Sr2Pd6Sb (space group C2/m) by r²SCAN+rVV10 => energy of formation -0.60 eV/atom
ordered Zr0.75Ti0.25As (space group P3m1) by r²SCAN => energy of formation -1.26 eV/atom
samarium zirconium sulfide (Sm2ZrS5) (space group Pnma) by r²SCAN+rVV10 => energy of formation -2.25 eV/atom
Ba2TmCl7 (space group P21/c) by r²SCAN+rVV10 => density 4.23 g/cm³, energy above competing phases -12 meV/atom
gadolinium rhodium telluride (GdRhTe) (space group Pnma) by r²SCAN+rVV10 => bulk modulus 104 GPa
manganese nickel phosphide (Mn3NiP2) (space group Pmc2_1), (010) surface plane by RPBE => adsorption energy of whole N2 in RPBE -0.14 eV
Bi14Te13Se8 (space group R-3) by r²SCAN+rVV10 => bulk modulus 30 GPa
magnesium tungsten nitride (Mg3WN4) (space group Pmn2_1) by r²SCAN => volume 12.8 Å³/atom
barium tin sulfide (Ba3Sn2S7) (space group P2_1/c), potassium incorporated on the barium sublattice (K_Ba) by the study of a defect (r²SCAN+rVV10, against HSE06's band edges, with one trapped carrier's self-interaction removed) => dopant's formation energy in mid-gap -0.16 eV
intermetallic Y3Pd4Al7 (space group C2/m), (112) surface plane by r²SCAN+rVV10 => work function 4.09 eV
Rb2MgMoO2(PO4)2 (space group P1) by r²SCAN => volume 14.5 Å³/atom
CuHg2AlSe4 (space group I-4) by a fit to the RPA's screening (on r²SCAN's bands) => inverse range of the screening 1.18 Å⁻¹